DFT results

crystal & symmetry & case & functional & first bright exciton energy (based on the HSE06 gap) [eV] \\
\hline
Ca3Ti2O7 & Cmc21 & gap: HSE06 & the Bethe-Salpeter equation (on r2SCAN's bands, from HSE06's gap) & 3.68 \\